## monoclinic Bi₄Te₅S (space group Cm)
r2SCAN+rVV10 results
volume: 34 Å^3/atom

## rhombohedral Fe₄Co₃ (space group R3̄m)
r²SCAN results
volume: 11 Å^3/atom

## Sc24Hf8N32Br (space group Cm), no spin
r²SCAN results
volume: 12 Å^3/atom

## Ti2TaMo2 (space group R-3m)
r²SCAN results
volume: 16 Å^3/atom